| compound | space group | system | functional | calculated band gap in the presence of spin-orbit coupling [eV] | calculated bandgap bowing coefficient b [eV] |
|---|---|---|---|---|---|
| Ba₀.₆₅Ca₀.₃₅WO₄ | C2/c | substitutionally disordered alloy | hybrid DFT (HSE06) | 6.03 | 0.30 |